DFT results

- Al3AsSb2 (#115): OFR2 volume 26.9 Å³ per atom